Simulation summary

SiO2(101) (α-cristobalite, 4.9 single silanols/nm²), band of the Si-O stretch of OH bonded to Si (one mode per cell) at the reacting site after the step O-SiMe3* + GaMe3 → O-GaMe2* + SiMe4 (earlier: SiMe3(NMe2) binds at O-H and loses NMe2 as HNMe2), slab model with a cell area of 1.6 nm² | r²SCAN+rVV10 (remark: such values missed their lab check in r2SCAN+rVV10; the product may have lower forms) | ν̃_harm: 921 cm⁻¹ | harmonic frequency with H replaced by D: 926 cm⁻¹